Calculations on PdInAgCu intermetallic (P4mm, No. 99) with GGA-PBEsol yield a bulk resistivity × MFP, basal plane of 8.573 10⁻¹⁶ Ω m² and a ρλ figure of merit for c-axis transport of 10.28 10⁻¹⁶ Ω m².
With GGA-PBEsol, we obtain for Sr2Al3Sn intermetallic (R-3m, No. 166) a bulk resistivity × MFP, basal plane of 16.28 10⁻¹⁶ Ω m², a ρλ figure of merit for c-axis transport of 14.50 10⁻¹⁶ Ω m², a Poisson's ratio νH in the Hill approximation of 0.215, a speed of sound (longitudinal, polycrystalline) of 4.754 km s⁻¹, a polycrystalline transverse sound velocity of 2.865 km s⁻¹ and a Debye temperature from elastic constants of 326.7 K.
With GGA-PBEsol, we obtain for TiRhZn intermetallic (P-3m1, No. 164) a bulk resistivity × MFP, basal plane of 16.86 10⁻¹⁶ Ω m², a ρλ figure of merit for c-axis transport of 23.27 10⁻¹⁶ Ω m², a Poisson's ratio νH in the Hill approximation of 0.378, a speed of sound (longitudinal, polycrystalline) of 5.307 km s⁻¹, a polycrystalline transverse sound velocity of 2.353 km s⁻¹ and a Debye temperature from elastic constants of 326.8 K.
With GGA-PBEsol, we obtain for LaZn2Ga3 intermetallic (P6/mmm, No. 191) a bulk resistivity × MFP, basal plane of 11.09 10⁻¹⁶ Ω m², a ρλ figure of merit for c-axis transport of 11.29 10⁻¹⁶ Ω m², a Poisson's ratio νH in the Hill approximation of 0.316, a speed of sound (longitudinal, polycrystalline) of 4.104 km s⁻¹, a polycrystalline transverse sound velocity of 2.130 km s⁻¹ and a Debye temperature from elastic constants of 268.6 K.
Calculations on Ta2AuAl intermetallic (P4/mmm, No. 123) with r²SCAN yield a bulk resistivity × MFP, basal plane of 9.435 10⁻¹⁶ Ω m² and a ρλ figure of merit for c-axis transport of 44.59 10⁻¹⁶ Ω m².
Calculations on TaVCB (P-6m2, No. 187) (same cell size and shape as VTaCN) with r²SCAN yield a bulk resistivity × MFP, basal plane of 19.42 10⁻¹⁶ Ω m² and a ρλ figure of merit for c-axis transport of 9.846 10⁻¹⁶ Ω m².
Calculations on CuIn2 intermetallic (P4/mmm, No. 123) with r²SCAN yield a bulk resistivity × MFP, basal plane of 10.12 10⁻¹⁶ Ω m² and a ρλ figure of merit for c-axis transport of 8.362 10⁻¹⁶ Ω m².
With WC, we obtain for MgPt2Ga intermetallic (I4/mmm, No. 139) a bulk resistivity × MFP, basal plane of 20.45 10⁻¹⁶ Ω m² and a ρλ figure of merit for c-axis transport of 6.850 10⁻¹⁶ Ω m².